When LaPdCu$_{2}$Ga$_{2}$ (Cmmm) is calculated with r2SCAN meta-GGA, the shear modulus is 41.2 GPa, the Young's modulus is 110 GPa, the Poisson ratio is 0.33, the density is 8.20 g/cm³, the hydrostatic bulk modulus is 107 GPa and the universal anisotropy index is 0.26.